Simulation summary

crystal	space group	theory	result
cubic PdCuAg2	F-43m	r²SCAN	ε2 at 0.5 eV excluding the intraband (Drude) term 53; ε2 at 0.75 eV excluding the intraband (Drude) term 14; ε2 at 1 eV excluding the intraband (Drude) term 6.8; ε2 at 1.25 eV excluding the intraband (Drude) term 7.7; ε2 at 1.5 eV excluding the intraband (Drude) term 11; ε2 at 2 eV excluding the intraband (Drude) term 11
orthorhombic Sr3Ni2Ga9	Immm	r²SCAN	ε2 at 3 eV excluding the intraband (Drude) term 14; ε2 at 5 eV excluding the intraband (Drude) term 6.5
monoclinic NbSe3	P21/m	r²SCAN+rVV10	ε2 at 0.5 eV excluding the intraband (Drude) term 9.6; ε2 at 0.75 eV excluding the intraband (Drude) term 6.7; ε2 at 1 eV excluding the intraband (Drude) term 7.5; ε2 at 1.25 eV excluding the intraband (Drude) term 6.3; ε2 at 1.5 eV excluding the intraband (Drude) term 7.1; ε2 at 2 eV excluding the intraband (Drude) term 9.7
tetragonal Ca5Pd4Pt	P4/mmm	r²SCAN	ε2 at 3 eV excluding the intraband (Drude) term 5.3; ε2 at 5 eV excluding the intraband (Drude) term 3.4